- GaBP2 [P-4m2, tetragonal]: GW (G0W0 from r2SCAN) computed band gap 1.37 eV
- Nb3Ta3As3Sb2P [C2, monoclinic]: r2SCAN energy of formation -0.51 eV per atom
- InZr4Sc [Cmmm, orthorhombic]: PBEsol bulk modulus 88 GPa
- NbTa2TiC4 [Pmm2, orthorhombic]: PBEsol elastic Debye temperature 681.7 K
- Nb3V [P4/mmm, tetragonal]: PBEsol (remark: without LO-TO splitting) top optical phonon 238 cm⁻¹
- Tl2SBr2Cl4 [I4/mmm, tetragonal]: r2SCAN (remark: doubtful: the cell and its end members may not have kept one structure) energy of mixing from Tl2SCl6 and Tl2SBr6 in the Fm-3m structure 1.852 meV/atom
- TiYSb [P4/nmm, tetragonal]: r2SCAN+SOC volume 23.3 Å³ per atom
- CSi3 [Pmmn, orthorhombic]: GFN1-xTB (tight binding) lowest optical phonon at the zone centre (negative if imaginary) 123.7 cm⁻¹
- Hf3S5Te [P3m1, trigonal]: optB88-vdW density of states within about 0.2 eV of the Fermi level 0.207 states/eV per atom
- InAgPtSc [F-43m, cubic]: HSE12 computed band gap 0.00 eV
- Al2Ga5As4Sb3 [R3m, rhombohedral]: GAM energy of formation -0.07 eV per atom
- wurtzite CdS, pressure: 3 GPa: WC computed smallest direct gap 1.084 eV [measured: CdS (hexagonal, P63mc) at ambient pressure: band gap 2.42 eV]
- FeMn3Co4 [Im-3m, cubic]: MEAM (force field) transverse speed of sound in a polycrystal 2.377 km/s, elastic Debye temperature 354.7 K
- zinc blende AlP [F-43m, cubic]: PET-MAD-S 1.6 (machine-learned potential) volume 20.5 Å³ per atom
- NiCuIn4 [P4/mmm]: r2SCAN+SOC volume 20.0 Å³ per atom
- VS2 [P63/mmc, hexagonal], using the NbS2 cell parameters: LDA net moment 0.13 μB per atom